First-principles data

| compound | symmetry | case | functional | remark | result |
|---|---|---|---|---|---|
| the reaction Ti(CH3CH(CH3)O)4(g) + 2 Al(N(CH3)2)3(g) → TiAl2(s) + 4 CH3CHCH2(g) + 2 CH3NCH2(g) + 4 HCN(g) + 4 CO(g) + 13 H2(g) | - | - | r2SCAN+rVV10//rev-vdW-DF2 | this method missed its lab check, putting depositions too far uphill | reaction energy without zero-point or thermal corrections 28.31 eV; ΔG_rxn (200 °C, each gas at 1 bar) 8.21 eV; ΔG_rxn (300 °C, each gas at 1 bar) 4.79 eV; ΔG_rxn (400 °C, each gas at 1 bar) 1.36 eV |
| solid Os(C6H8)(C6H6) (C6H8 has SMILES C1=CCCC=C1) | - | molecular crystal, space group P212121, 4 formula units per primitive cell, hypothetical packing copied from the Ru analogue | PBE0-D4//rev-vdW-DF2 | the same calculation in rev-vdW-DF2 missed its lab check on differences between like compounds | electronic energy change on sublimation (no vibrational terms) 92.9 kJ mol⁻¹; Δ_subH at 298 K (approximated by static Δ_subE − 2RT) 88.0 kJ mol⁻¹; D4 dispersion contribution to the static sublimation energy 102.6 kJ mol⁻¹ |
| HNEt2 adsorbed on bare Si(100), with buckled dimers (p(2×2)) | - | coverage 0.85 per nm², intact | HSE06-D3//r2SCAN+rVV10 | the same calculation in r2SCAN+rVV10 missed its lab check | E_ads (negative for stable adsorption) -2.10 eV |
| (110) surface of molybdenum with a 2×1 superstructure of oxygen in threefold hollows at half-monolayer coverage | - | C atom (bonded to 2 H, O and C) of intact adsorbed EtOH, areal coverage of 0.89 per square nanometer | RPBE ΔSCF on r2SCAN+rVV10 geometries | - | C 1s core-level binding energy (CLBE, Fermi-level reference, aligned to one measured peak) 286.77 eV |
| gas-phase EI fragmentation pathway HfOBr2 + e⁻ → HfOBr + Br⁺ + 2e⁻ | - | - | CCSD(T)//ωB97X-D3(BJ) | not checked against measurements | thermodynamic energy threshold E_thr at 0 K 16.00 eV |
| gallium nitride | - | B_Ga center, charge 0, C3v symmetry, local vibrational mode: the highest of 4, 2-fold degenerate | r2SCAN meta-GGA | may lie within the host's longitudinal optical band | mode frequency (harmonic) 761 cm⁻¹; harmonic wavenumber ν̃ after ¹¹B → ¹⁰B isotope substitution of the defect boron atom 776 cm⁻¹ |
| Ca2Pt2Ge | C2/c | r2SCAN-relaxed structure, b < c < a | r2SCAN + Boltzmann transport with a constant relaxation time | this method missed its lab check on Hall coefficients for a constant mean free path; the mean Hall coefficient's sign depends on the scattering that is assumed; so anisotropic that a polycrystal's value can lie far from the mean | orientationally averaged weak-field ordinary Hall coefficient at 295 K 0.383 ×10⁻¹⁰ m³/C |
| Ni(CH3CH(CH2)CH3)(tmeda)Cl adsorbed on Al/Ni-terminated NiAl(110) | - | tmeda: tetramethylethylenediamine | RPBE//rev-vdW-DF2 | the same calculation in rev-vdW-DF2 missed its lab check | reaction energy of formation from solid nickel and the gases CH4, NH3, HCl and H2 10.98 eV |
| OH-terminated α-cristobalite SiO2(101) bearing 4.9 single Si–OH groups per square nanometer | - | intact adsorbed Mg(EtCp)2, areal coverage of 0.61 per square nanometer | r2SCAN on r2SCAN+rVV10 geometries | - | change in vacuum level on adsorption (after minus before) 0.17 eV |
| amorphous In-Ga oxide (In:Ga = 3:1) | - | O atom (bonded to 4 In; 2.86 Å from the defect) at interstitial H (charge +1; as a hydroxyl; nearest metals Ga at 2.3 Å, In at 2.6 Å, In at 2.8 Å, In at 3.0 Å and In at 3.0 Å) | HSE06 on r2SCAN geometries | such values missed their lab check; a learned potential made the glass | ¹⁷O quadrupole coupling C_Q (eQV_zz/h) 3.63 MHz |
| an adatom of H on free-standing monolayer 2H-MoS2 | - | - | rev-vdW-DF2 | - | charge state with the lowest formation energy at midgap EF 1 e |
| the reaction SiH3CH2CHCH2* → SiH2CH2CHCH2* + H* on Ni-terminated δ-Ni2Si(100) (axes b < a < c) | - | - | optB88-vdW//rev-vdW-DF2 | not checked against measurements | reaction energy for separately adsorbed reactants and products -0.13 eV |
| calcium- and silicon-codoped wurtzite AlN, with 16.7% and 16.7% of cation sites occupied, respectively | - | (0001) film, 0% biaxial strain, one Al32Ca8Si8N48 SQS | DFT (PBEsol) | not checked against measurements | a-axis lattice constant 3.187 Å; lattice parameter c 5.080 Å |
| gaseous IrOCl3 | - | name: trichlorooxoiridium | r2SCAN-D4//ωB97X-D3(BJ) | not checked against measurements | vertical ionization energy 9.58 eV; IP_ad 9.56 eV; EA (vertical) 2.68 eV |
| OH⁻-mediated Si–O bond breaking with N(CH3)4⁺ participation in the SiO2 model compound SiF3-OSi(OH)3 in water | - | 3 more waters included explicitly, 1 mol dm⁻³ etchant with its components already associated, proceeds associatively | LC-ωPBE-D3(BJ)/SMD//B3LYP-D4 | this method missed its lab check; the change with temperature is unreliable | log10(k_Eyring/s⁻¹) per bond at 80 °C with 1 mol/L pre-associated etchant 3.0 |
| an adlayer of SiF on Ru/Si-terminated CsCl-type RuSi(110) | - | 0.97 nm² cell | RPBE//rev-vdW-DF2 | not checked against measurements; the surface itself rearranges; at best metastable in rev-vdW-DF2 | adsorbate formation energy, averaged over all adsorbates at 14.4/nm², with respect to HF(g), SiH4(g) and H2(g) -0.53 eV |
| pre-reaction complex of the gas-phase ligand exchange RhCl(PF3)2 + SiH3N(CH3)2 → Rh(N(CH3)2)(PF3)2 + SiH3Cl | - | 2S+1 = 1 | ωB97X-D3(BJ) | - | Rh–Cl distance (bond broken in the reaction) 2.34 Å; Mayer bond order of the Rh–Cl bond broken in the reaction 0.67; Si–N distance (bond broken in the reaction) 1.81 Å; Mayer bond order of the Si–N bond broken in the reaction 0.83; r_Rh–N (bond formed during the reaction) 2.19 Å; MBO of the Rh–N bond that forms in the reaction 0.33 |
| GaF3(01-12) + 1 GaF3 unit | - | added Ga atom (originally bonded to 6 F) carrying 2 acac (the surface has 2 F fewer), 2.01 nm^2 surface supercell | r2SCAN+rVV10 | a state may be metastable | Bader atomic charge of Ga 2.10 e; combined Bader charge of the ligands -1.11 e; outward atomic displacement of Ga 0.94 Å; shortest Ga-surface bond distance, d_min 1.89 Å; CN of Ga to the surface (remaining bonds, excluding ligands) 2 |
| gas-phase reaction NbF4 → NbF3 + F | - | - | PBE0-D3(BJ) | - | d_reactant(Nb-F), leaving ligand 1.856 Å; total Wiberg-Mayer bond order to the dissociating ligand 0.85; relaxed force constant of the dissociating bond 442 N/m; q_Bader(leaving ligand) in the reactant -0.66 e; electronic bond dissociation energy without fragment relaxation 585 kJ mol⁻¹ |
| Sc2RuSi2 | C2/m | r2SCAN-relaxed structure, b < c < a | r2SCAN + spin-orbit coupling + Boltzmann transport with a constant mean free path | the same calculation in r2SCAN missed its lab check; a component's sign depends on the scattering that is assumed; so anisotropic that a polycrystal's value can lie far from the mean | orientationally averaged weak-field ordinary Hall coefficient at 295 K 1.87 ×10⁻¹⁰ m³/C |
| gas-phase reaction CHICO → CHCO + I | - | - | rev-vdW-DF2//PBE0-D3(BJ) | - | reaction enthalpy at 298 K 226.9 kJ mol⁻¹ |
| conversion of H2O and Si(GeH3)2(SiH3)(SiH2OH) to SiH2(OH)2 and SiH(GeH3)2(SiH3) in an aqueous medium | - | 1 M undissociated species in pure water, implicit solvent only | ωB97M-V/SMD//B3LYP-D4 | checked against only a few measurements | reaction free energy at 25 °C -103.5 kJ mol⁻¹; electronic reaction energy -84.4 kJ mol⁻¹ |
| reaction Ru(C6H6)(chd)(g) → Ru(s) + 5/3 C6H6(g) + C2H4(g) | - | chd: 1,3-cyclohexadiene | ωB97M(2) with measured sublimation enthalpies | the same calculation in ωB97M-V missed its lab check | ΔH_298K for the reaction -0.21 eV |
| tetragonal (P42/nmc) Hf0.5Zr0.5O2 with Sn on 37.5% of the cation sites | - | stress-free, one quasi-random Sn12Hf10Zr10O64 cell | DFT-LDA | the same calculation in r2SCAN+rVV10 missed its lab check; the cell is held, and may deform if free; linear only in small fields | mean static dielectric constant at fixed strain 41.6; smallest principal component of the clamped static dielectric tensor 17.7; second-largest principal static permittivity at constant strain 34.9; largest principal static dielectric constant at fixed strain 72.2 |